DFT-LDA run on Gd/Nb co-substituted Pca2₁ Hf0.5Zr0.5O2 (Gd on 12.5% of cation sites, Nb on 12.5% of cation sites), stress-free, one quasi-random Hf12Zr12Gd4Nb4O64 cell, uniform polarization reversal with oxygen crossing the cation planes, through Pbcm (remark: the same calculation in r2SCAN+rVV10 missed its lab check; real films switch at far lower fields) finished: intrinsic Ec from the steepest slope of the path (forward) = 15.1 MV/cm, intrinsic Ec from the steepest slope of the path (backward) = 16.1 MV/cm
DFT (PBEsol) run on aluminum- and germanium-doped Pca2_1 Hf0.5Zr0.5O2 with the two dopants on 6.25% and 3.12% of the cation sites respectively and 1.56% of the O sites vacant for charge compensation, stress-free, one quasi-random Zr15Hf14Al2GeO63 cell, uniform polarization reversal with the polar and spacer layers swapping roles (remark: the same calculation in r2SCAN+rVV10 missed its lab check; real films switch at far lower fields) finished: intrinsic Ec from the steepest slope of the path (forward) = 6.6 MV/cm, intrinsic Ec from the steepest slope of the path (backward) = 4.9 MV/cm
r²SCAN+rVV10 run on Si-substituted Pca2₁ ZrO2, 6.25% of cation sites, (001) film at -2% biaxial strain, one quasi-random Zr30Si2O64 cell, uniform polarization reversal with the polar and spacer layers swapping roles (remark: this method missed its lab check; the path passes a structure below both polar states; real films switch at far lower fields) finished: intrinsic Ec from the steepest slope of the path (forward) = 5.9 MV/cm, intrinsic Ec from the steepest slope of the path (backward) = 10.8 MV/cm
DFT-LDA run on HfO2, polar orthorhombic phase (Pca21), (101) film at +1% biaxial strain, uniform polarization reversal through the tetragonal structure (remark: the same calculation in r2SCAN+rVV10 missed its lab check; real films switch at far lower fields) finished: intrinsic Ec from the steepest slope of the path (forward) = 18.6 MV/cm, intrinsic Ec from the steepest slope of the path (backward) = 18.4 MV/cm
DFT (r2SCAN) run on La-doped wurtzite GaN with La on 8.33% of cation sites, (0001) film at 0% biaxial strain, one quasi-random Ga44La4N48 cell, uniform polarization reversal through the layered hexagonal structure (remark: the same calculation in r2SCAN+rVV10 missed its lab check; real films switch at far lower fields) finished: intrinsic Ec from the steepest slope of the path (forward) = 41.5 MV/cm, intrinsic Ec from the steepest slope of the path (backward) = 40.1 MV/cm
DFT (r2SCAN) run on ZrO2 doped with 6.25% Mo (cation-site basis) in the polar orthorhombic Pca2_1 phase, with 3.12% cation vacancies (cation-site basis) as charge compensation, stress-free, one quasi-random Zr29Mo2O64 cell, uniform polarization reversal with the polar and spacer layers swapping roles (remark: the same calculation in r2SCAN+rVV10 missed its lab check; the saddle didn't fully converge; another path to the same state is lower; real films switch at far lower fields) finished: intrinsic Ec from the steepest slope of the path (forward) = 10.1 MV/cm, intrinsic Ec from the steepest slope of the path (backward) = 9.9 MV/cm
DFT-LDA run on Pca2₁ Hf0.5Zr0.5O2 with 6.25% Gd on cation sites and 3.12% F on anion sites, stress-free, one quasi-random Hf15Zr15Gd2O62F2 cell, uniform polarization reversal with the polar and spacer layers swapping roles (remark: the same calculation in r2SCAN+rVV10 missed its lab check; real films switch at far lower fields) finished: intrinsic Ec from the steepest slope of the path (forward) = 12.2 MV/cm, intrinsic Ec from the steepest slope of the path (backward) = 8.1 MV/cm
DFT (PBEsol) run on polar Pca2₁ Hf0.5Zr0.5O2 containing B on 6.25% of cation sites together with compensating O-site vacancies on 1.56% of O sites, stress-free, one quasi-random Hf15Zr15B2O63 cell, uniform polarization reversal with oxygen crossing the cation planes, through Pbcm (remark: the same calculation in r2SCAN+rVV10 missed its lab check; real films switch at far lower fields) finished: intrinsic Ec from the steepest slope of the path (forward) = 30.5 MV/cm, intrinsic Ec from the steepest slope of the path (backward) = 51.5 MV/cm